Relaxed structures from a DFT study of the etch step CHF3(g) → CHF2 (on 1 O and 1 Ti) + F (on 1 Ti) (CHF3 breaking its C-F bond) on bare rutile TiO2(110)

They can include metastable forms and reference structures, such as a clean host or a free molecule. Learned potentials proposed many of the starting structures, and made any amorphous part.

A slab (CF3H13O78Ti36), relaxed in r2SCAN+rVV10 with the first 54 atoms held:
131
Lattice="10.9719 0 0 3.3121 10.4601 0 0 0 25" pbc="T T F"
H 0.693 0.504 6
H 3.074 2.247 6
H 5.455 3.991 6
H 7.835 5.734 6
H 10.216 7.477 6
H 12.597 9.221 6
H 6.201 1.511 6.433
O 2.484 1.582 6.391
O 4.865 3.325 6.391
H 8.581 3.255 6.433
H 10.962 4.998 6.433
O 7.245 5.068 6.391
H 2.371 6.741 6.433
O 9.626 6.812 6.391
H 4.751 8.485 6.433
O 12.007 8.555 6.391
H 7.132 10.228 6.433
O 3.415 10.299 6.391
O 6.676 0.872 7.001
O 9.057 2.615 7.001
O 11.438 4.358 7.001
O 2.846 6.102 7.001
O 5.227 7.845 7.001
O 7.608 9.588 7.001
Ti 0 0 8.27
Ti 5.486 0 8.27
O 9.032 0.152 8.27
O 4.321 1.591 8.27
Ti 2.381 1.743 8.27
Ti 7.867 1.743 8.27
O 11.413 1.895 8.27
O 6.701 3.335 8.27
Ti 4.761 3.487 8.27
Ti 10.247 3.487 8.27
O 2.821 3.639 8.27
O 9.082 5.078 8.27
Ti 1.656 5.23 8.27
Ti 7.142 5.23 8.27
O 5.202 5.382 8.27
O 11.463 6.821 8.27
Ti 4.037 6.973 8.27
Ti 9.523 6.973 8.27
O 7.583 7.125 8.27
O 2.871 8.565 8.27
Ti 6.417 8.717 8.27
Ti 11.903 8.717 8.27
O 9.963 8.869 8.27
O 5.252 10.308 8.27
O 6.676 0.872 9.538
O 9.057 2.615 9.538
O 11.438 4.358 9.538
O 2.846 6.102 9.538
O 5.227 7.845 9.538
O 7.608 9.588 9.538
O 2.397 1.728 10.311
O 4.779 3.475 10.306
O 7.161 5.22 10.306
O 9.542 6.963 10.305
O 11.925 8.708 10.306
O 3.337 10.451 10.311
Ti 1.233 0.831 11.49
Ti 3.606 2.572 11.471
Ti 5.988 4.319 11.463
Ti 8.374 6.063 11.466
Ti 10.758 7.811 11.463
Ti 13.143 9.554 11.471
O 8.642 0.695 11.552
O 4.74 1.029 11.563
O 11.023 2.438 11.558
O 7.118 2.773 11.556
O 2.432 4.18 11.552
O 9.499 4.519 11.554
O 4.811 5.921 11.551
O 11.882 6.262 11.555
O 7.194 7.667 11.551
O 3.291 8.003 11.563
O 9.577 9.412 11.551
O 5.671 9.746 11.574
Ti 6.707 0.842 11.688
Ti 9.089 2.579 11.674
Ti 11.469 4.328 11.674
Ti 2.879 6.068 11.688
Ti 5.26 7.81 11.686
Ti 7.645 9.552 11.687
O 4.781 3.48 12.843
O 7.155 5.224 12.844
O 9.537 6.968 12.844
O 11.917 8.704 12.843
O 3.317 10.448 12.85
O 2.406 1.743 12.85
O 6.697 0.86 13.532
O 9.06 2.612 13.52
O 11.449 4.362 13.52
O 2.861 6.084 13.532
O 5.249 7.811 13.528
O 7.644 9.565 13.528
Ti 4.779 3.473 14.638
Ti 7.151 5.224 14.638
Ti 9.537 6.974 14.638
Ti 11.927 8.702 14.637
Ti 2.398 1.731 14.659
Ti 3.329 10.457 14.659
O 9.069 0.095 14.95
O 11.451 1.855 14.889
O 5.247 10.326 14.885
O 4.317 1.623 14.956
Ti 7.886 1.732 15.014
O 6.695 3.367 14.968
Ti 10.249 3.499 14.968
O 2.875 3.593 14.952
O 9.067 5.11 14.963
Ti 1.675 5.218 15.015
O 5.248 5.331 14.97
O 11.444 6.844 14.967
Ti 4.054 6.965 15.017
O 7.628 7.074 14.97
O 2.854 8.587 14.956
Ti 6.435 8.708 15.007
O 10.01 8.816 14.971
Ti 8.818 10.45 15.017
O 6.699 0.863 16.08
O 9.107 2.588 16.069
O 11.46 4.311 16.07
O 2.859 6.089 16.079
O 5.237 7.848 16.075
O 7.614 9.588 16.075
F 0.272 0.25 17.154
F 2.048 1.542 17.171
H 11.152 2.238 17.507
C 0.808 1.374 17.715
F 0.965 1.14 19

A slab (CF3H13O78Ti36), relaxed in r2SCAN+rVV10 with the first 54 atoms held:
131
Lattice="10.9719 0 0 3.3121 10.4601 0 0 0 25" pbc="T T F"
H 0.693 0.504 6
H 3.074 2.247 6
H 5.455 3.991 6
H 7.835 5.734 6
H 10.216 7.477 6
H 12.597 9.221 6
H 6.201 1.511 6.433
O 2.484 1.582 6.391
O 4.865 3.325 6.391
H 8.581 3.255 6.433
H 10.962 4.998 6.433
O 7.245 5.068 6.391
H 2.371 6.741 6.433
O 9.626 6.812 6.391
H 4.751 8.485 6.433
O 12.007 8.555 6.391
H 7.132 10.228 6.433
O 3.415 10.299 6.391
O 6.676 0.872 7.001
O 9.057 2.615 7.001
O 11.438 4.358 7.001
O 2.846 6.102 7.001
O 5.227 7.845 7.001
O 7.608 9.588 7.001
Ti 0 0 8.27
Ti 5.486 0 8.27
O 9.032 0.152 8.27
O 4.321 1.591 8.27
Ti 2.381 1.743 8.27
Ti 7.867 1.743 8.27
O 11.413 1.895 8.27
O 6.701 3.335 8.27
Ti 4.761 3.487 8.27
Ti 10.247 3.487 8.27
O 2.821 3.639 8.27
O 9.082 5.078 8.27
Ti 1.656 5.23 8.27
Ti 7.142 5.23 8.27
O 5.202 5.382 8.27
O 11.463 6.821 8.27
Ti 4.037 6.973 8.27
Ti 9.523 6.973 8.27
O 7.583 7.125 8.27
O 2.871 8.565 8.27
Ti 6.417 8.717 8.27
Ti 11.903 8.717 8.27
O 9.963 8.869 8.27
O 5.252 10.308 8.27
O 6.676 0.872 9.538
O 9.057 2.615 9.538
O 11.438 4.358 9.538
O 2.846 6.102 9.538
O 5.227 7.845 9.538
O 7.608 9.588 9.538
O 2.392 1.71 10.293
O 4.802 3.47 10.294
O 7.166 5.212 10.315
O 9.541 6.942 10.293
O 11.947 8.709 10.292
O 3.341 10.438 10.313
Ti 3.579 2.566 11.397
Ti 10.774 7.836 11.395
O 8.632 0.698 11.533
O 11.024 2.45 11.534
O 2.424 4.179 11.506
Ti 5.987 4.343 11.505
Ti 11.478 4.327 11.547
O 4.813 5.92 11.543
Ti 8.356 6.07 11.502
O 7.196 7.664 11.542
O 9.58 9.42 11.508
Ti 1.168 0.795 11.576
Ti 6.701 0.836 11.559
O 4.752 1.02 11.559
O 7.123 2.762 11.573
O 9.513 4.512 11.573
O 11.887 6.247 11.557
O 3.298 7.979 11.585
Ti 13.189 9.599 11.577
O 5.692 9.731 11.584
Ti 9.081 2.586 11.686
Ti 2.873 6.078 11.689
Ti 5.258 7.814 11.684
Ti 7.634 9.558 11.683
O 2.407 1.754 12.824
O 4.734 3.497 12.818
O 9.534 7.015 12.812
O 11.898 8.706 12.824
O 3.33 10.45 12.845
O 7.158 5.22 12.868
O 6.707 0.804 13.506
O 9.104 2.559 13.538
O 11.517 4.319 13.5
O 2.883 6.038 13.543
O 5.274 7.788 13.539
O 7.664 9.537 13.538
Ti 2.401 1.709 14.613
Ti 4.761 3.478 14.604
Ti 9.544 6.978 14.596
Ti 11.938 8.702 14.614
Ti 7.23 5.126 14.732
Ti 7.767 1.6 14.809
O 6.679 3.272 14.775
Ti 10.426 3.531 14.768
O 9.162 5.089 14.753
O 9.063 0.109 14.941
O 4.313 1.597 14.922
O 11.457 1.859 14.932
O 11.468 6.84 14.924
O 2.85 8.542 14.906
O 5.291 10.327 14.904
O 2.866 3.571 14.978
Ti 1.718 5.242 15.025
O 5.285 5.295 14.994
Ti 4.092 6.933 15.01
O 7.653 7.027 14.995
Ti 6.445 8.654 15.008
O 10.022 8.813 14.971
Ti 8.771 10.403 15.015
Ti 3.356 10.41 15.118
O 6.696 0.866 16.033
O 11.421 4.344 16.03
O 2.887 6.083 16.097
O 5.24 7.834 16.081
O 7.619 9.546 16.092
O 8.961 2.791 16.157
F 7.64 4.62 16.803
F 3.356 10.422 16.876
C 8.594 3.458 17.206
H 9.368 4.016 17.732
F 7.818 2.775 18.038

A slab (CF3H13O78Ti36), relaxed in r2SCAN+rVV10 with the first 54 atoms held:
131
Lattice="10.9719 0 0 3.3121 10.4601 0 0 0 25" pbc="T T F"
H 0.693 0.504 6
H 3.074 2.247 6
H 5.455 3.991 6
H 7.835 5.734 6
H 10.216 7.477 6
H 12.597 9.221 6
H 6.201 1.511 6.433
O 2.484 1.582 6.391
O 4.865 3.325 6.391
H 8.581 3.255 6.433
H 10.962 4.998 6.433
O 7.245 5.068 6.391
H 2.371 6.741 6.433
O 9.626 6.812 6.391
H 4.751 8.485 6.433
O 12.007 8.555 6.391
H 7.132 10.228 6.433
O 3.415 10.299 6.391
O 6.676 0.872 7.001
O 9.057 2.615 7.001
O 11.438 4.358 7.001
O 2.846 6.102 7.001
O 5.227 7.845 7.001
O 7.608 9.588 7.001
Ti 0 0 8.27
Ti 5.486 0 8.27
O 9.032 0.152 8.27
O 4.321 1.591 8.27
Ti 2.381 1.743 8.27
Ti 7.867 1.743 8.27
O 11.413 1.895 8.27
O 6.701 3.335 8.27
Ti 4.761 3.487 8.27
Ti 10.247 3.487 8.27
O 2.821 3.639 8.27
O 9.082 5.078 8.27
Ti 1.656 5.23 8.27
Ti 7.142 5.23 8.27
O 5.202 5.382 8.27
O 11.463 6.821 8.27
Ti 4.037 6.973 8.27
Ti 9.523 6.973 8.27
O 7.583 7.125 8.27
O 2.871 8.565 8.27
Ti 6.417 8.717 8.27
Ti 11.903 8.717 8.27
O 9.963 8.869 8.27
O 5.252 10.308 8.27
O 6.676 0.872 9.538
O 9.057 2.615 9.538
O 11.438 4.358 9.538
O 2.846 6.102 9.538
O 5.227 7.845 9.538
O 7.608 9.588 9.538
O 2.395 1.734 10.306
O 4.778 3.48 10.306
O 7.159 5.223 10.307
O 9.542 6.967 10.306
O 11.926 8.711 10.312
O 3.326 10.448 10.312
Ti 1.216 0.84 11.473
Ti 3.596 2.589 11.462
Ti 5.981 4.336 11.467
Ti 8.366 6.081 11.464
Ti 10.748 7.828 11.47
Ti 13.125 9.564 11.489
O 8.64 0.697 11.56
O 4.735 1.034 11.555
O 11.02 2.441 11.555
O 7.115 2.778 11.554
O 2.428 4.181 11.553
O 9.498 4.522 11.556
O 4.812 5.926 11.552
O 11.879 6.263 11.563
O 7.195 7.671 11.552
O 3.288 8.007 11.573
O 9.572 9.414 11.553
O 5.669 9.75 11.563
Ti 6.698 0.855 11.675
Ti 9.083 2.596 11.676
Ti 11.461 4.338 11.688
Ti 2.867 6.079 11.688
Ti 5.253 7.82 11.687
Ti 7.632 9.568 11.688
O 2.399 1.74 12.843
O 4.773 3.484 12.845
O 7.155 5.228 12.845
O 9.534 6.965 12.845
O 0.022 0.004 12.851
O 11.905 8.707 12.85
O 6.676 0.874 13.521
O 9.065 2.624 13.521
O 11.448 4.348 13.533
O 2.865 6.073 13.528
O 5.26 7.825 13.528
O 7.626 9.581 13.532
Ti 2.397 1.732 14.637
Ti 4.767 3.485 14.638
Ti 7.154 5.233 14.639
Ti 9.542 6.964 14.639
Ti 11.92 8.714 14.658
Ti 3.325 10.453 14.661
O 9.066 0.114 14.891
O 11.464 1.856 14.948
O 2.863 8.586 14.883
O 4.313 1.628 14.968
Ti 7.863 1.757 14.971
O 6.684 3.37 14.965
Ti 10.262 3.478 15.015
O 2.865 3.591 14.97
O 9.061 5.105 14.97
Ti 1.668 5.223 15.018
O 5.246 5.335 14.97
O 11.442 6.847 14.959
Ti 4.049 6.966 15.008
O 7.626 7.078 14.971
Ti 6.43 8.709 15.016
O 9.998 8.816 14.955
O 5.244 10.344 14.954
Ti 8.812 10.45 15.016
O 6.722 0.849 16.071
O 9.077 2.57 16.071
O 11.447 4.347 16.081
O 2.853 6.108 16.075
O 5.228 7.85 16.075
O 7.621 9.586 16.08
F 14.008 10.298 17.13
F 12.239 8.998 17.191
H 8.837 0.533 17.506
C 12.782 10.133 17.713
F 12.981 9.928 18.998
